Compound & Symmetry & Case & Method & Result \\
\hline
AlWBa2O6 & #225 & gallium atom occupying an aluminum lattice site (Ga_{Al}), sublattice concentration 1/4 & DFT-LDA & near-Fermi-level density of states (DOS, window half-width ≈ 0.4 eV) 0.456 states/eV per atom \\
Ga5AuTe8 & #5 & - & HSE & theoretical largest energy gap near the Fermi level 0.630 eV; theoretical electronic gap between occupied and empty levels 0.630 eV \\
NiPt5Al2 & I4/mmm & - & HSE & V/N 14 Å^3/atom \\
HfAu & #129 & neutral interstitial oxygen (O_{i}), pure-element reservoirs, 32-atom supercell & GGA-PBEsol & defect formation enthalpy ΔHf -4.9 eV \\